First-principles data

- the gas-phase ion-pair formation e⁻ + Zr(MeCp)2Me(OMe) → Zr(MeCp)2Me⁺ + OCH3⁻ + e⁻: PBE0-D3(BJ)//ωB97X-D3(BJ) (remark: not checked against measurements) 0 K thermochemical limit for the reaction 8.30 eV
- the gas-phase dissociative ionization e⁻ + SnH2(NMe3) → SnH2 + NMe3⁺ + 2 e⁻: ωB97M-V//ωB97X-D3(BJ) (remark: not checked against measurements) 0 K thermochemical limit for the reaction 8.75 eV
- diamond-cubic Ge (Fd-3m), Cr on Ge's site, in its lowest form at each charge: DD-r²SCAN triply degenerate eigenvalue of the elastic dipole tensor (q = 0, > 0 for dilatation of the crystal) 1.3 eV
- amorphous In-Ga-Zn-O (In:Ga:Zn = 4:2:3), O atom (bonded to 2 In and 1 Zn; 2.96 Å from the defect) at interstitial H (charge +1; as a hydroxyl; nearest metals In at 2.7 Å, Ga at 2.7 Å, In at 2.8 Å, In at 2.8 Å and Ga at 3.2 Å): r2SCAN meta-GGA (remark: such values missed their lab check; a learned potential made the glass) electric quadrupole coupling constant C_Q of the O-17 nucleus 5.33 MHz, asymmetry parameter η of the electric field gradient tensor 0.69
- hydroxylated alpha-phase Al<sub>2</sub>O<sub>3</sub> (0001) with 15.3 × 10¹⁴ bridging OH groups per cm², C atom (in C10H14IrO4; bonded to H and 2 C; C-C 1.39 to 1.42 Å) of the adsorbed product of the step O-H* + Ir(acac)3 → O-Ir(acac)2* + Hacac, coverage 0.73 per nm²: HSE06 ΔSCF on r²SCAN+rVV10 geometries (remark: not checked against measurements; the product may have lower forms) core-level C 1s binding-energy shift (relative to C bonded to H and 2 C in gaseous Ir(acac)3) -1.22 eV
- amorphous InGaZnO<sub>4</sub> cooled from the melt at 3 K/ps, O atom (bonded to 3 In and 1 Ga; 3.82 Å from the defect) at interstitial H (charge +1; as a hydroxyl; nearest metals Zn at 2.5 Å, Zn at 2.6 Å, In at 2.7 Å, Zn at 2.9 Å and Zn at 3.0 Å): r2SCAN meta-GGA (remark: such values missed their lab check; a learned potential made the glass; the sign means little, as η is near 1) electric quadrupole coupling constant C_Q of the O-17 nucleus -2.25 MHz, asymmetry parameter η of the electric field gradient tensor 0.94
- regular Ga-O bond near the interface of Al2O3 on Ga-terminated GaAs(001), 0.6 Å into the amorphous Al2O3 from interface 1, the upper cation-terminated (001) face of GaAs against Al2O3, total charge 0, reaction: Ga-O + H2 → Ga-H + H-O: r²SCAN + transition-state theory with a kT/h prefactor (remark: one path at one site in one model; not checked against measurements) log10 of the forward rate constant (s⁻¹) from the ZPE-corrected barrier at 125 °C 1.3, log10 of the forward rate constant (s⁻¹) from the ZPE-corrected barrier at 400 °C 6.3, decadic logarithm of the ZPVE-corrected rate constant of the reverse reaction in s⁻¹ at 125 °C 8.9, decadic logarithm of the ZPVE-corrected rate constant of the reverse reaction in s⁻¹ at 400 °C 10.8
- the gas-phase ion-pair formation e⁻ + SnBr3I → SnBr3⁺ + I⁻ + e⁻: B2GP-PLYP-D3(BJ)//ωB97X-D3(BJ) (remark: not checked against measurements) 0 K thermochemical limit for the reaction 7.69 eV
- otherwise H-covered Si(001)-2×1, band of the Ge-H stretch of GeH bonded to Ge and two Si (one mode per cell) at the reacting site after the step SnH4(g) → SnH3* + H* (at the two atoms of one dimer (bare Ge and bare Ge)), 2.4 nm² cell: r²SCAN+rVV10 (remark: not checked against measurements; this method's intensities are noisy on Si and Ge, and weak ones by twofold or more; the product may have lower forms) infrared band strength per cell for out-of-plane polarisation 20 km/mol
- C<sub>2</sub>H<sub>5</sub>(a) → CH<sub>3</sub>(a) + CH<sub>2</sub>(a) on the Si-terminated (111) surface of TiSi<sub>2</sub> with the C54 structure: r²SCAN+rVV10//rev-vdW-DF2 (remark: not checked against measurements) ΔE of reaction with adsorbates at infinite separation 0.28 eV
- amorphous SiO2 with 4.1 OH per nm², band of the umbrella of CH3 bonded to N (2 modes per cell) at the reacting site after the step O-H* + O-Hf(NEtMe)3* → (O)2Hf(NEtMe)2* + HNEtMe (earlier: Hf(NEtMe)4 binds at O-H and loses NEtMe as HNEtMe), 1.5 nm² cell: r²SCAN+rVV10 (remark: not checked against measurements; one small patch, and a learned potential made the glass; the product may have lower forms) infrared band strength per cell for out-of-plane polarisation 7.2 km/mol
- gas-phase reaction GaMe2(nBu) → GaMe2 + nBu: ωB97M(2)//PBE0-D3(BJ) (remark: not checked against measurements) ΔH<sub>diss</sub>(298 K) of the bond 306.9 kJ mol⁻¹
- the gas-phase reaction Co(CO)3(NO) → Co(CO)3 + NO: a collision-limit estimate on ωB97M(2)//PBE0-D3(BJ) (remark: not checked against measurements; the functionals disagree widely; far from the other functionals) maximum possible log10 k∞ at 200 °C, k∞ in s⁻¹ -16.7, maximum possible log10 k∞ at 300 °C, k∞ in s⁻¹ -10.5, maximum possible log10 k∞ at 400 °C, k∞ in s⁻¹ -6.1
- amorphous In-Ga-Zn oxide (In:Ga:Zn = 1:2:1), O atom (bonded to 1 In, 1 Ga and 1 Zn; to 1 In, 2 Ga and 1 Zn without the defect; 2.09 Å from the defect) at interstitial H (charge +1; as a hydroxyl; nearest metals Zn at 2.4 Å, In at 2.6 Å, In at 2.6 Å, Ga at 2.9 Å and Ga at 3.0 Å): r2SCAN meta-GGA (remark: such values missed their lab check; a learned potential made the glass) electric quadrupole coupling constant C_Q of the O-17 nucleus 4.46 MHz, asymmetry parameter η of the electric field gradient tensor 0.33
- Lu-substituted polar orthorhombic ZrO<sub>2</sub> with Lu on 6.25% of cation sites and 1.56% of the O sites vacant to compensate it, (111) film at +2% biaxial strain, one quasi-random Zr30Lu2O63 cell, single domain, axis 1 the long one and 3 along the polarization as counted from fluorite: r2SCAN meta-GGA (remark: not checked against measurements) elastic constant C<sub>44</sub> 71 GPa, elastic constant C<sub>55</sub> 44 GPa, elastic constant C<sub>66</sub> 85 GPa
- the gas-phase dissociative electron attachment e⁻ + Ni(CO)2 → Ni(CO)⁻ + CO: ωB97M-V//ωB97X-D3(BJ) (remark: not checked against measurements) 0 K thermochemical limit for the reaction 1.32 eV
- the gas-phase ion-pair formation e⁻ + AlFBr → AlBr⁺ + F⁻ + e⁻: r²SCAN-D4//ωB97X-D3(BJ) (remark: not checked against measurements) 0 K thermochemical limit for the reaction 10.44 eV
- Nb (Im-3m, cubic), S solute atom at an Nb lattice site, coherent TB on (112),, after sliding sideways from the ideal structure: RPBE on r²SCAN geometries (remark: not checked against measurements; a lower structure may be missing) E<sub>seg</sub> at the site nearest the fault plane, negative for binding -0.210 eV, ΔE<sub>seg</sub> (most favorable site near the fault, negative = segregation favored) -0.325 eV
- P at the Σ5 (310)[001] symmetric tilt grain boundary in fcc Ir, 1.07 solute atoms per nm²: DFT (PBEsol) (remark: the same calculation in r2SCAN missed its lab check) impurity segregation energy at its preferred segregation site, relative to its preferred site in bulk iridium (negative if bound) -2.26 eV
- gaseous Ta(NEt2)3⁻, doublet, anion of: tris(diethylamido)tantalum: ωB97X-D3(BJ) (remark: more diffuse functions might bind the anion more; the ion is at best metastable) shortest Ta–N bond length (central atom to ligand) 2.023 angstrom, maximum Ta–N distance (central atom to ligand) 2.049 angstrom, minimum N-Ta-N angle 106 °, maximum N-Ta-N angle 127 °
- bimolecular gas-phase abstraction step CH<sub>3</sub> + RhH(CO)<sub>4</sub> → CH<sub>4</sub> + Rh(CO)<sub>4</sub>: transition-state theory with Eckart tunneling on PBE0-D3(BJ)//ωB97X-D3(BJ) (remark: not checked against measurements; overstated, as the saddle lies below the reactants) log10 k at 100 °C (high-pressure limit, k in cm³ molecule⁻¹ s⁻¹) -11.7, log10 k at 200 °C (high-pressure limit, k in cm³ molecule⁻¹ s⁻¹) -11.8, log10 k at 300 °C (high-pressure limit, k in cm³ molecule⁻¹ s⁻¹) -11.9, log10 k at 400 °C (high-pressure limit, k in cm³ molecule⁻¹ s⁻¹) -11.9
- gas-phase ligand exchange ScCp2Cl + AlH3 → ScHCp2 + AlH2Cl: PBE0-D3(BJ)//ωB97X-D3(BJ) (remark: not checked against measurements) 298 K reaction enthalpy 53.9 kJ mol⁻¹
- gaseous AlMe2Ph, name: dimethyl(phenyl)aluminium: r²SCAN-D4//ωB97X-D3(BJ) (remark: not checked against measurements) IP_vert 8.76 eV, AIE 8.31 eV, adiabatic electron affinity (AEA) 0.32 eV, VDE of the anion 1.02 eV
- amorphous ternary oxide containing indium and zinc in a mole ratio of 1 to 3, Zn atom (bonded to 4 O at 1.92 to 2.08 Å), defect-free, quenched sample 1: r2SCAN meta-GGA (remark: such values missed their lab check; a learned potential made the glass) ⁶⁷Zn NMR quadrupolar coupling parameter C_Q 24.4 MHz, asymmetry parameter η of the electric field gradient tensor 0.69